formula  system  method  remark  VBM at Γ relative to the vacuum level above [eV]  layer-projected weight of the valence band maximum (VBM) on layer 1 from the bottom [%]  layer-projected weight of the valence band maximum (VBM) on layer 2 from the bottom [%]  CBM energy at the Γ point referenced to the top-surface vacuum level [eV]  contribution of layer 1 from the bottom to the conduction band minimum [%]  contribution of layer 2 from the bottom to the conduction band minimum [%]
AbC AbC-stacked parallel bilayer of ZnCl2 with the CdI2 layer structure  sites lettered from the bottom, anions in capitals  rev-vdW-DF2 with spin-orbit coupling  not checked against measurements  -7.918  50  50  -3.682  50  50